Simulation summary

1. 4H-SiC (P63mc), As on Si's site next to Cl on C's site, 4H polytype, charge 0, on the Si site with 4 C at 1.89 to 1.90 Å and the C site with 4 Si at 1.88 to 1.90 Å, atom: Cl with 3 Si at 2.18 to 2.60 Å and 1 As at 2.76 Å, part of the defect: PBEsol ΔSCF on r2SCAN geometries (remark: such values missed their lab check, which had only other elements) Cl 2p core-level shift with respect to Cl_C in the +3 charge state -2.11 eV
2. beta-Ga$_2$O$_3$ (C2/m, monoclinic), chlorine–magnesium defect pair (Cl$_\text{O}$–Mg$_\text{Ga}$), charge 0, on the Ga site with 6 O at 1.94 to 2.07 Å and the O site with 3 Ga at 1.84 to 1.94 Å, atom: Cl with 2 Ga at 2.24 to 2.38 Å, 1 Mg at 2.40 Å and 3 O at 2.84 to 2.87 Å, part of the defect: r2SCAN ΔSCF (remark: such values missed their lab check, which had only other elements) Cl 2p core-level shift with respect to Cl_O in the +1 charge state -0.45 eV, initial-state contribution to the Cl 2p core-level shift relative to substitutional Cl on the O site in charge state +1 -0.59 eV, final-state contribution to the Cl 2p core-level shift relative to Cl on the O site in charge state +1 0.14 eV
3. monoclinic ZrO$_2$, chlorine–scandium defect pair (Cl$_\text{O}$–Sc$_\text{Zr}$), charge 0, on the O site with 3 Zr at 2.05 to 2.16 Å, atom: Cl with 1 Sc at 2.39 Å, 4 Zr at 2.43 to 3.30 Å and 8 O at 2.67 to 3.00 Å, part of the defect: HSE06 ΔSCF on r2SCAN geometries (remark: such values missed their lab check, which had only other elements) Cl 2p core-level shift with respect to Cl_O in the +1 charge state -0.36 eV